{"formula": "chalcopyrite MgGeAs2", "case": "carbon at the arsenic position (C_As)", "xc": "a hydrogen-like model (on r2SCAN+rVV10's band mass)", "remark": "a hydrogen-like estimate", "depth of the deepest C level [eV]": 0.03, "carbon acceptor ionization energy [eV]": 0.03}
{"formula": "luzonite-type In3GaAs4", "sg": "P-43m", "case": "C on As's site", "xc": "a hydrogen-like model (on r2SCAN+rVV10's band mass)", "remark": "a hydrogen-like estimate", "depth of the deepest C level [eV]": 0.03, "carbon acceptor ionization energy [eV]": 0.03}